Calculated properties

RhAl$_2$Si$_2$ (C2/m, no. 12) by r²SCAN => lowest Grüneisen coefficient of Brillouin-zone-centre vibrations with frequencies exceeding 50 cm⁻¹ 0.96, −∂ln ω/∂ln V of the highest-frequency phonon at Γ 1.57, slope of wavenumber versus pressure for the highest mode at the Brillouin zone centre 4.99 cm⁻¹ per GPa, maximum phonon frequency ω$_{max}$ at the Gamma point (no NAC) 421 1/cm, pressure coefficient of the highest-frequency Raman mode 4.99 cm⁻¹ per GPa, bulk modulus under hydrostatic pressure 132 GPa
Rb$_2$Au$_4$Cd$_5$ (Fmmm, no. 69) by r²SCAN => net magnetization 0.00 μB/atom
mullite-type Bi$_2$Al$_4$O$_9$ by r2SCAN+rVV10 => shear modulus 80 GPa, Young's modulus 198 GPa
MgCd$_2$S$_3$ (Cmc2$_1$, no. 36) by HSE => calculated VBM–CBM gap 2.94 eV
Mg$_3$Bi$_2$Te(021) surface (C2/m, no. 12) by r2SCAN+rVV10 (remark: perhaps lowered by a distortion) => E$_{surf}$ 0.35 J/m2
NaSn$_2$As$_2$(01$\bar{1}$5) surface (R$\bar{3}$m, no. 166) by r2SCAN+rVV10 => E$_{surf}$ 0.58 J/m2
NaBiO$_2$ (C2/c, no. 15) by Boltzmann equation in r2SCAN => mean relative spectral width of the phonon modes at 300 K from Boltzmann transport theory at the r²SCAN level 10.27 %
WNi$_8$ (I4/mmm, no. 139) by r2SCAN+rVV10, from the Fermi surface => direction-averaged plasma frequency 4.02 eV